Calculated properties

Within r2SCAN+rVV10, Ca4BaTe5 (C2/m) is found to have a shear modulus of 24.4 GPa, a modulus of elasticity in tension of 60.6 GPa, a lateral contraction ratio ν of 0.24, a D_calc of 4.55 g/cc, a bulk modulus (K) of 39.0 GPa and a universal anisotropy of 0.74.
Hg2AgBSe4 (I-4) was studied in r2SCAN+rVV10, where its average electron effective mass equals 0.04 m0.
Within r2SCAN+rVV10, Y5TeSe4 (C2/m) is found to have a per-atom electron population of the occupied Y(4d) states of 2.2, a per-atom electron population of the occupied Te(5s) states of 1.6, an occupied Te 5s band center relative to the Fermi level of -12.97 eV, a per-atom electron population of the occupied Te(5p) states of 4.5, an occupied Te 5p band center relative to the Fermi level of -4.53 eV and a per-atom electron population of the occupied Se(4p) states of 4.6.
Y5ZrCu4 (P4/mmm) was studied in DFT (r2SCAN), where its average Bader charge of Y equals 1.40 e, its average Bader charge of Zr equals -0.90 e and its average Bader charge of Cu equals -1.52 e.